Computed values

We ran r2SCAN on monoclinic NpLi2NaO4 (space group Cm) and found that its electron density-of-states effective mass is 9.1 mₑ, its 300 K effective density of conduction-band states N_C is 6.9e+20 cm⁻³, its energy separation to the next conduction band of the same spin is 0.09 eV, its effective mass (holes) is 5.3 mₑ, its density of states effective mass of holes is 10 mₑ and its VB effective density of states at 300 K is 8.3e+20 cm⁻³.

We ran r2SCAN on Ca6Sn2O (space group Fm-3m) and found that its electron density-of-states effective mass is 0.39 mₑ, its 300 K effective density of conduction-band states N_C is 6.1e+18 cm⁻³, its splitting between the lowest and second-lowest conduction bands is 0.00 eV, its effective mass (holes) is 1.6 mₑ, its density of states effective mass of holes is 6.0 mₑ and its VB effective density of states at 300 K is 3.7e+20 cm⁻³.

When monoclinic PaPb2Cl8 (space group C2/m) is calculated with r2SCAN+rVV10, the electron density-of-states effective mass is 9.7 mₑ, the 300 K effective density of conduction-band states N_C is 7.6e+20 cm⁻³, the energy separation to the next conduction band of the same spin is 0.10 eV, the ΔE from CBM to opposite-spin CBM is 0.20 eV, the density of states effective mass of holes is 18 mₑ and the VB effective density of states at 300 K is 2e+21 cm⁻³.

We ran r2SCAN on monoclinic CsNiS3C3N3 (space group P2_1/c) and found that its electron density-of-states effective mass is 16 mₑ, its 300 K effective density of conduction-band states N_C is 1.6e+21 cm⁻³, its energy separation to the next conduction band of the same spin is 0.20 eV, its effective mass (holes) is 4.4 mₑ, its density of states effective mass of holes is 5.1 mₑ and its VB effective density of states at 300 K is 2.9e+20 cm⁻³.